tetragonal BaMnZn2 (No. 123), FM ordering; LAK (remark: doubtful: it includes the strain energy of another functional's geometry); heat of formation 0.0 eV atom⁻¹